DFT results

Crystal, Symmetry, Case, Functional, Result
Zr2MoN3, P-3m1, -1% biaxial strain in the (0001) plane, PET-OMAD-S (machine-learned potential), strain energy 2.986 meV per atom; direction-averaged in-plane stress σip (positive for tension) -3.978 GPa
TiGePTe2, -, "2D sheet, +1% in-plane biaxial strain", PET-OMat-S (machine-learned potential), strain energy 1.251 meV per atom; mean in-plane 2D stress (positive = tensile) 0.829 N/m
hexagonal Ti3Ir3GeSi2, "P-6, No. 174", "(0001) biaxial strain, ε = +1%", PET-OMAD-S (machine-learned potential), strain energy 3.730 meV per atom; direction-averaged in-plane stress σip (positive for tension) 3.832 GPa
tetragonal KGaSe2, "I-42d, No. 122", "(001) biaxial strain, ε = +0.8%", RPBE, strain energy 1.776 meV per atom; direction-averaged in-plane stress σip (positive for tension) 0.329 GPa